Calculated properties

N2O adsorbed on bare α-quartz SiO2(0001), closed by siloxane bridges (coverage 0.70 per nm², intact) was studied in rev-vdW-DF2//r2SCAN+rVV10 (remark: not checked against measurements), where its adsorption energy (negative if bound) equals -0.18 eV.
Within rev-vdW-DF2//r2SCAN+rVV10, NF3 adsorbed on hydroxylated monoclinic HfO2(-111), with 2.3 terminal OH and 2.3 bridging OH per nm² (coverage 0.76 per nm², intact) (remark: not checked against measurements; at best metastable, as a reacted form is lower in r2SCAN+rVV10) is found to have an adsorption energy (negative if bound) of -0.32 eV.
Within r2SCAN+rVV10, adsorbed BH₃ on Si(111):H with every surface Si site bearing one H (molecular adsorption, coverage 0.87 nm⁻²) (remark: not checked against measurements; counts from the monomer, though the vapour can be largely dimers) is found to have an adsorption energy (negative if bound) of -0.83 eV.
B(OEt)3 adsorbed on hydroxylated α-Al2O3(0001), with 15.3 bridging OH per nm² (coverage 0.73 per nm², intact) was studied in RPBE-D3//r2SCAN+rVV10 (remark: not checked against measurements), where its adsorption energy (negative if bound) equals -1.02 eV.